Task: estimate the r2SCAN meta-GGA result for neutral Pd on the Pt site (Pd_Pt) (site 4 of 4) in Pt9Pd2Sb (space group P4/mmm) (24-atom supercell).
Answer: mean outward shift of the defect site's first shell of neighbours 0.000 Å and largest shift of a host atom 0.052 Å

Task: estimate the r2SCAN meta-GGA result for a neutral Zr monovacancy (v_Zr) in ZrTi2VN4 (space group F222) (32-atom supercell).
Answer: mean outward shift of the defect site's first shell of neighbours 0.011 Å and largest shift of a host atom 0.203 Å

Task: estimate the DFT (PBEsol) result for a neutral Cu vacancy in PtNiCu2 (space group I4/mmm) (32-atom cell).
Answer: mean outward shift of the defect site's first shell of neighbours -0.029 Å and largest shift of a host atom 0.066 Å

Q: What does r2SCAN meta-GGA give for a neutral Sr-on-Ca antisite in Sr2CaCu2 (space group P4/mbm) (30-atom cell)?
A: The mean outward shift of the defect site's first shell of neighbours is 0.046 Å and the largest shift of a host atom is 0.049 Å.

Task: estimate the r2SCAN meta-GGA result for a neutral Te monovacancy (V_Te) (site 2 of 2) in Rh2Te (space group P31m) (27-atom supercell).
Answer: mean outward shift of the defect site's first shell of neighbours -0.224 Å and largest shift of a host atom 1.018 Å

Task: estimate the r2SCAN meta-GGA result for a neutral Rh monovacancy (V_Rh) (next to 8 Pt and 4 Rh) in Rh3Pt5 (space group C2) (32-atom supercell).
Answer: mean outward shift of the defect site's first shell of neighbours -0.048 Å and largest shift of a host atom 0.059 Å

Task: estimate the DFT (PBEsol) result for neutral Cu on the Sb site (Cu_Sb) (8-fold site) in DyCuSb2 (space group P4/nmm) (32-atom supercell).
Answer: mean outward shift of the defect site's first shell of neighbours -0.084 Å and largest shift of a host atom 0.217 Å

Task: estimate the r2SCAN meta-GGA result for a neutral P-on-Al antisite (next to 3 As and 1 P) in GaAl3P2As2 (space group R3m) (32-atom cell).
Answer: mean outward shift of the defect site's first shell of neighbours 0.034 Å and largest shift of a host atom 0.066 Å

Task: estimate the r2SCAN meta-GGA result for a neutral Cu-on-Zr antisite in Zr4NiCu (space group P4/mcc) (24-atom cell).
Answer: mean outward shift of the defect site's first shell of neighbours -0.032 Å and largest shift of a host atom 0.228 Å

Task: estimate the r2SCAN meta-GGA result for a neutral S monovacancy (V_S) (site 1 of 2) in SnSTe (space group R3m) (24-atom supercell).
Answer: mean outward shift of the defect site's first shell of neighbours -0.050 Å and largest shift of a host atom 0.465 Å

Q: What does r2SCAN meta-GGA give for neutral Al on the Au site (Al_Au) in ZrAuAl2 (space group P4/mmm) (32-atom supercell)?
A: The mean outward shift of the defect site's first shell of neighbours is 0.005 Å and the largest shift of a host atom is 0.088 Å.

Task: estimate the DFT (PBEsol) result for a neutral O vacancy in UO2 (space group Fm-3m) (24-atom cell).
Answer: mean outward shift of the defect site's first shell of neighbours 0.025 Å and largest shift of a host atom 0.080 Å

Task: estimate the r²SCAN+D3(BJ) result for a neutral Al monovacancy (V_Al) in AlAsSe3 (space group C2/m) (30-atom supercell).
Answer: mean outward shift of the defect site's first shell of neighbours 0.266 Å and largest shift of a host atom 0.812 Å

Q: What does r2SCAN meta-GGA give for a neutral Fe vacancy in CaFe4Al8 (space group I4/mmm) (26-atom cell)?
A: The mean outward shift of the defect site's first shell of neighbours is 0.016 Å and the largest shift of a host atom is 0.065 Å.

Task: estimate the r2SCAN meta-GGA result for a neutral P monovacancy (V_P) (site 4 of 8) in ordered Ta0.375Nb0.625P (space group Cm) (32-atom supercell).
Answer: mean outward shift of the defect site's first shell of neighbours 0.014 Å and largest shift of a host atom 0.053 Å

Task: estimate the r2SCAN meta-GGA result for a neutral Pd monovacancy (V_Pd) in ScPdGa (space group P-6m2) (36-atom supercell).
Answer: mean outward shift of the defect site's first shell of neighbours -0.035 Å and largest shift of a host atom 0.371 Å